Simulation summary

Task: estimate the HSE06 hybrid DFT result for GaAlS₂Se (Cm).
Answer: heat of formation -0.94 eV atom⁻¹

Task: estimate the DFT (PBEsol) result for La₂AsS (P4/mmm).
Answer: heat of formation -1.91 eV atom⁻¹

Task: estimate the HSE06 hybrid DFT result for MgCd₂HgSSe₃ (Pm).
Answer: heat of formation -0.81 eV atom⁻¹

Q: What does SevenNet-l3i5 (machine-learned potential) give for NaLi₂N₉ (C2/m)?
A: The heat of formation is -0.18 eV atom⁻¹.

Task: estimate the PBEsol+SOC result for HfNbN₂ (P6₃/mmc) (remark: doubtful: it includes the strain energy of another functional's geometry).
Answer: heat of formation -1.53 eV atom⁻¹

Task: estimate the SOGGA result for Ca₂Ga₃ (Immm).
Answer: heat of formation -0.44 eV atom⁻¹

Task: estimate the vdW-DF-cx result for Lu₂MoO₆ (I4̄2m) (remark: doubtful: it includes the strain energy of another functional's geometry).
Answer: heat of formation -3.15 eV atom⁻¹

Q: What does MACE-MPA-0 (machine-learned potential) give for TiNbRu₃Ga (Amm2)?
A: The heat of formation is -0.53 eV atom⁻¹.

Task: estimate the rSCAN result for ScIrRhSi₂ (I4̄m2).
Answer: heat of formation -1.07 eV atom⁻¹

Q: What does DFT (PBEsol) give for ZnCdCu₄O₆ (Pmm2)?
A: The heat of formation is -0.76 eV atom⁻¹.

Q: What does rVV10 give for SbAlSe₃ (R3m)?
A: The heat of formation is -0.48 eV atom⁻¹.

Task: estimate the DFT (PBEsol) result for Nb₂Ta₂CN₂ (Imm2).
Answer: heat of formation -0.97 eV atom⁻¹